| Formula | Symmetry | Method | Density of states at the Fermi level [per eV per atom] |
|---|---|---|---|
| monoclinic AgCu2Se3 | Cc | r2SCAN | 0.82 |
| rhombohedral Ag2InGa | R-3m | r2SCAN | 0.33 |
| triclinic CrSi4P4 | P1 | r2SCAN | 0.21 |
| tetragonal NbNi9Sb2 | P4/mmm | r2SCAN | 0.47 |